Compound & Case & Functional & Remark & ⁷¹Ga quadrupolar coupling constant C_Q [MHz] & Quadrupole asymmetry parameter η \\
\hline
amorphous Ga₂O₃ & Ga atom (bonded to 4 O; 3.39 Å from the defect) (the lower in coupling of 2 such) at interstitial H (charge -1; as a hydroxyl; nearest metals Ga at 2.4 Å, Ga at 2.6 Å, Ga at 3.0 Å, Ga at 3.4 Å and Ga at 3.4 Å) & r²SCAN & such values missed their lab check; a learned potential made the glass; metals trap two of the electrons; includes a lasting rearrangement of the glass & -20.2 & 0.87 \\
amorphous In-Ga oxide (In:Ga = 1:5) & Ga atom (bonded to 4 O; 3.70 Å from the defect) at interstitial H (charge -1; as H on metal; nearest metals Ga at 1.6 Å, Ga at 2.9 Å, In at 3.4 Å, In at 3.4 Å and Ga at 3.5 Å) & r²SCAN & such values missed their lab check; a learned potential made the glass; usually not the lowest form at this charge & 11.4 & 0.62 \\